Simulation summary

crystal, symmetry, system, functional, remark, specific surface energy [J/m2], observed
In2NP, P3m1, "(11-20) surface, 7.6 Å film", PBEsol, -, 0.47, -
fcc Al (001), -, 6.0 Å film, optB88-vdW, -, 0.90, Al (Fm-3m): mean surface energy = 1.08 J/m² (at the melting point)
CuO, P42/mmc, "(101) surface, 7.6 Å film", vdW-DF-cx, doubtful: it includes the strain energy of another functional's geometry, 0.92, -
PdAgCuIn (11-20), P3m1, 7.6 Å film, PBE, -, 0.64, -
TaNbSe8, P422, "(100) surface, 17.7 Å film", SevenNet-l3i5 (machine-learned potential), -, -0.08, -
wurtzite GaN (10-10), -, 8.4 Å film, PBE+D4, doubtful: it includes the strain energy of another functional's geometry, 2.00, -
MnNbC2 (10-10), P63/mmc, 4.9 Å film, PBE, doubtful: it includes the strain energy of another functional's geometry, 1.96, -
Si2CGe (11-20), P3m1, 8.5 Å film, r2SCAN, -, 0.37, -
ScTaAl2 (100), Pmn21, 5.7 Å film, PBE, -, 1.53, -
PtAs (11-20), P63/mmc, 5.8 Å film, PBE, doubtful: it includes the strain energy of another functional's geometry, 0.74, -
alpha-NaHg (001), -, 10.7 Å film, LDA, doubtful: it includes the strain energy of another functional's geometry, 0.38, -
TiCo6Ge6, P6/mmm, "(10-11) surface, 7.6 Å film", LDA, doubtful: it includes the strain energy of another functional's geometry, 1.95, -
L10 AuCu (110), -, 12.1 Å film, WC, doubtful: it includes the strain energy of another functional's geometry, 1.39, -
CoNiSi4 (101), P4/mmm, 9.2 Å film, PBE, doubtful: it includes the strain energy of another functional's geometry, 1.34, -
TiNiSi4 (11-20), R-3m, 7.3 Å film, PBE, -, 1.40, -
AuCu3O2, R-3m, "(0001) surface, 8.7 Å film", PBEsol, -, 0.52, -
LuTaO4, P2/c, "(001) surface, 5.2 Å film", PBE, -, 1.18, -
CoNiSi2 (010), Pmc21, 11.6 Å film, PET-OMat-S (machine-learned potential), -, 2.89, -
orthorhombic PdSe2 (100), Pbca, 15.8 Å film, PBE, -, 0.24, -
Zn3S2Se, Imm2, "(100) surface, 7.6 Å film", Stillinger-Weber (force field), -, 1.08, -
BiSb (11-20), R3m, 6.6 Å film, PBEsol, doubtful: it includes the strain energy of another functional's geometry, 0.57, -
rock-salt HfN, Fm-3m, "(001) surface, 9.0 Å film", r2SCAN, doubtful: it includes the strain energy of another functional's geometry, 1.74, -
delta-CsPbI3 (010), -, 7.1 Å film, PET-MAD-S 1.6 (machine-learned potential), -, 0.19, -
TiNbAl6 (010), C2/m, 3.8 Å film, PBE, -, 1.87, -
Fe (001), Fm-3m, 13.6 Å film, MEAM (force field), -, 2.35, "Fe (δ, Im-3m): mean surface energy = 2.22 J/m² (high temperature, printed temperature unit doubtful)"
AlBAs2 (11-20), R3m, 16.4 Å film, LAK, doubtful: it includes the strain energy of another functional's geometry, 0.56, -
Te2Se, C2, "(100) surface, 14.4 Å film", PBE+D3, -, 0.33, -
LiGaS2 (100), Pmn21, 9.5 Å film, LDA, doubtful: it includes the strain energy of another functional's geometry, 0.54, -
α-cristobalite SiO2 (100), -, 10.1 Å film, AM05, doubtful: it includes the strain energy of another functional's geometry, 1.98, "SiO2 (amorphous): mean surface energy = 0.259 J/m² (296 K, surface in air, HF solution calorimetry)"
wurtzite AlN (10-10), -, 5.4 Å film, MEAM (force field), -, 1.60, -
CSi7 (010), Cm, 9.1 Å film, PET-OMat-S (machine-learned potential), -, 1.17, -
tetragonal LaC2, I4/mmm, "(110) surface, 8.3 Å film", PET-MAD-S 1.6 (machine-learned potential), -, 0.61, -